DFT results

| crystal | space group | system | theory | remark | vacuum work function [eV] | measured |
|---|---|---|---|---|---|---|
| hcp metallic silver(11-20) surface | P6_3/mmc | film 7.2 angstroms in thickness | BLYP | - | 4.04 | Ag (phase not stated): work function 4.3 eV (in vacuum) |
| ThNi2P2 | P4/nmm | (100) surface, 10.2 Å film | DFT (PBEsol) | - | 4.05 | - |
| Ga | Cmce | (010) surface, 15.3 Å film | DFT-LDA | - | 4.67 | Ga (Cmce): work function 4.19 eV |
| tungsten monophosphide (WP) | - | thin (11-20)-oriented layer, ~10 Å thick, outermost P replaced by Sb | optB88-vdW | - | 4.59 | - |
| orthorhombic ordered Al0.5Ga0.5P(0 0 1) surface | Pmmn | film 21.6 angstroms in thickness | RPBE | - | 4.77 | - |
| 1T-platinum(IV) selenide | P-3m1 | atomically thin sheet, 4-layer | optB88-vdW | - | 4.90 | - |
| monoclinic FeMoSi2 (iron molybdenum silicide) | P2_1 | (0 0 1) slab, film 14.0 angstroms in thickness | r2SCAN meta-GGA | doubtful | 3.85 | - |
| rhombohedral Al2NP(11-20) surface | R-3m | film 4.7 angstroms in thickness | DFT-LDA | - | 4.98 | - |
| tetragonal SrCu2Sb2 (strontium copper antimonide) | P4/nmm | (1 0 0) slab, film 9.0 angstroms in thickness | r2SCAN meta-GGA | - | 4.08 | - |
| monoclinic Ta3Ge4Si2(0 0 1) surface | C2 | film 13.4 angstroms in thickness | optB86b-vdW | - | 4.47 | - |
| hcp aluminium(10-10) surface | - | film 12.4 angstroms in thickness | DFT (PBE) | - | 4.05 | Al (Fm-3m): work function 4.25 eV (approximate value) |
| orthorhombic FeCoB (iron cobalt boride) | Fmmm | (1 1 0) slab, film 5.3 angstroms in thickness | DFT (PBEsol) | - | 4.53 | - |
| tetragonal Na2FeCdAs2 (sodium iron cadmium arsenide) | P-4m2 | (0 0 1) slab, film 14.4 angstroms in thickness | DFT (PBEsol) | - | 2.35 | - |
| hexagonal zirconium(III) nitride (ZrN) | P6_3/mmc | (10-10) slab, film 5.5 angstroms in thickness | DFT (PBEsol) | - | 3.87 | ZrN (Fm-3m): work function 3.9 eV |
| rock salt scandium monoantimonide(0 0 1) surface | - | film 17.7 angstroms in thickness | RPBE | - | 4.21 | - |
| monoclinic Ru-Ga-Bi compound Ru2GaBi(0 0 1) surface | P2_1 | film 10.1 angstroms in thickness | DFT (PBEsol) | - | 4.29 | - |
| MnNiP | Pnma | (010) surface, 5.2 Å film | DFT (PBE) | - | 4.38 | - |
| nickel monosilicide (NiSi) | - | thin (100)-oriented layer, ~8 Å thick, outermost Si replaced by Ge | DFT-LDA | - | 4.63 | - |
| fcc palladium(0 0 1) surface | - | film 3.9 angstroms in thickness | DFT (PBE) | - | 5.06 | Pd (Fm-3m): work function 4.98 eV |
| AgP2BiSe6 | - | neutral Bi-on-Se antisite (3-fold site) in a sheet, 30-atom cell | DFT (PBE) | doubtful | 5.13 | - |
| Mg-Ag compound MgAg3 | - | thin (100)-oriented layer, ~8 Å thick, outermost Mg replaced by Cd | DFT (PBEsol) | - | 4.32 | - |
| Bi2Te2Se | - | neutral bismuth-on-tellurium antisite defect (Bi_Te) in a sheet, with -1% equibiaxial in-plane strain applied to a 35-atom cell | DFT-LDA | doubtful | 5.48 | - |
| GeSb2SeTe3 | - | neutral selenium-on-antimony antisite defect (Se_Sb) (site 1 of 2) in a sheet, 28-atom host supercell | DFT-LDA | doubtful | 5.13 | - |
| germanium(IV) selenide (GeSe2) | - | neutral germanium-site vacancy (V_Ge) in a sheet, 36-atom host supercell | DFT (PBE) | - | 5.66 | - |